- CaZnBiSb in No. 139, +1% (100) biaxial strain: r2SCAN-L density of states within about 0.2 eV of the Fermi level 0.143 states/eV per atom
- Au2Ag3 in No. 166: vdW-DF-cx density of states within about 0.2 eV of the Fermi level 0.262 states/eV per atom
- BiTl2FeO6 in No. 146: HSE06 (remark: not the ground state) bulk modulus 150 GPa
- CoNiV2Sb4 in P-31m: PBEsol+DMFT calculated band gap 0.00 eV
- CO2 in No. 60: LDA (remark: doubtful: it includes the strain energy of another functional's geometry) energy relative to the P42/mnm structure 6.05 meV/atom
- MgIn2Se4 in P-42m: PET-OMat-S (machine-learned potential) energy of formation -0.75 eV/atom
- Mg2VO3 in No. 164: rSCAN (remark: doubtful: a missing or small moment may come from starting with too little spin, or none) density of states within about 0.2 eV of the Fermi level 0.284 states/eV per atom
- Sc8Te3Se9 in No. 5, +4.5% (010) biaxial strain, out-of-plane dimension fixed: HSE06 calculated smallest direct gap 1.489 eV, energy relative to the unstrained cell 32.29 meV/atom, mean in-plane stress, positive in tension 4.058 GPa
- theta-TaN in No. 187, +4.5% shear deformation between [1-100] and [11-20]: PBEsol density of states within about 0.2 eV of the Fermi level 0.032 states/eV per atom, energy relative to the unstrained cell 15.72 meV/atom, shear stress 10.67 GPa
- CsCl-type IrAl: HSE06 (remark: doubtful) mean Fermi velocity 6.276 10⁵ m/s
- Ti2Co in No. 139, +1.2% uniaxial deformation along [110]: HSE06 density of states within about 0.2 eV of the Fermi level 0.540 states/eV per atom, spin polarisation near the Fermi level 15.91 %, largest spin moment on one atom 1.671 μB, energy relative to the unstrained cell 1.345 meV/atom, uniaxial stress, positive in tension 2.293 GPa
- Ba3La6Fe2Co in No. 162: r²SCAN density 5.397 g/cm³, mean distance to the nearest neighbour 3.107 Å, lattice constant a 7.180 Å, lattice constant c 9.761 Å, mean distance from the Fe site to its 6 nearest neighbours 2.756 Å